Calculated properties

RuAsTe [P2₁/c], (010) slab, outermost layer As, subsurface Te by r2SCAN meta-GGA -> vertical relaxation of surface arsenic (negative towards the centre of the slab) -0.01 angstrom
TiTaC₂ [P4/mmm], (110) slab, outermost layer TiTaC₂, subsurface TiTaC₂ by r2SCAN meta-GGA -> vertical relaxation of surface titanium (negative towards the centre of the slab) -0.11 angstrom, vertical relaxation of surface carbon (negative towards the centre of the slab) 0.03 angstrom, vertical relaxation of surface tantalum (negative towards the centre of the slab) -0.12 angstrom
Ti5Ge [Cmmm], (110) surface, ending in half a plane of Ge over Ti by r2SCAN meta-GGA -> vertical relaxation of surface germanium (negative towards the centre of the slab) -0.21 angstrom
SiO₂ [I-42d], (110) slab, outermost layer O, subsurface Si by r2SCAN meta-GGA -> vertical relaxation of surface oxygen (negative towards the centre of the slab) -0.04 angstrom
Y2CoC [Immm], (001) surface, ending in Y over CoC by r²SCAN+rVV10 -> vertical relaxation of surface yttrium (negative towards the centre of the slab) -0.04 angstrom
SrB4O7 [Pmn21], (100) surface, ending in half a plane of SrO over B by r2SCAN meta-GGA -> vertical relaxation of surface strontium (negative towards the centre of the slab) -0.02 angstrom, vertical relaxation of surface oxygen (negative towards the centre of the slab) 0.29 angstrom
C7H6AgF3N4O3S [P21], (101) surface, ending in H over F (out of CNHF), CNH (out of CNHF) and 2 C by r²SCAN+rVV10 -> vertical relaxation of surface hydrogen (negative towards the centre of the slab) -0.42 angstrom
UNi4Sn [F-43m], (110) surface, ending in half a plane of Ni over UNi2Sn by r2SCAN meta-GGA -> vertical relaxation of surface nickel (negative towards the centre of the slab) -0.34 angstrom
Mn₂TaAl [Fm-3m], (110) slab, outermost layer Mn₂TaAl, subsurface Mn₂TaAl by r2SCAN meta-GGA -> vertical relaxation of surface manganese (negative towards the centre of the slab) 0.00 angstrom, vertical relaxation of surface tantalum (negative towards the centre of the slab) -0.02 angstrom, vertical relaxation of surface aluminum (negative towards the centre of the slab) -0.06 angstrom
rutile-type RhO₂, (110) slab, outermost layer O, subsurface Rh₂O₂ by r2SCAN meta-GGA -> vertical relaxation of surface oxygen (negative towards the centre of the slab) 0.01 angstrom
LaRh₂Sn₄ [Pnma], (001) slab, outermost layer Sn, subsurface Rh (out of RhSn), half a plane of La, Sn (out of RhSn), Sn, Sn and 2 Rh by r2SCAN meta-GGA -> vertical relaxation of surface tin (negative towards the centre of the slab) -0.14 angstrom
NaFeF3 [Cmcm], (130) surface, ending in NaF over 2 F by r²SCAN+U -> vertical relaxation of surface fluorine (negative towards the centre of the slab) 0.21 angstrom, vertical relaxation of surface sodium (negative towards the centre of the slab) -0.11 angstrom
W₇Mo [Im-3m], (100) slab, outermost layer half a plane of W, subsurface W₃Mo by r2SCAN meta-GGA -> vertical relaxation of surface tungsten (negative towards the centre of the slab) -0.27 angstrom
NiPd₅ [P4/mmm], (103) slab, outermost layer NiPd₅, subsurface NiPd₅ by r2SCAN meta-GGA -> vertical relaxation of surface palladium (negative towards the centre of the slab) -0.01 angstrom, vertical relaxation of surface nickel (negative towards the centre of the slab) -0.05 angstrom
Ag₂Ga₂Te₃S [C2], (001) slab, outermost layer half a plane of Te, subsurface Ag by r²SCAN+rVV10 -> vertical relaxation of surface tellurium (negative towards the centre of the slab) 0.19 angstrom
TmSb [Fm-3m], (111) surface, ending in half a plane of Tm over Sb by r²SCAN+rVV10 -> vertical relaxation of surface thulium (negative towards the centre of the slab) -0.57 angstrom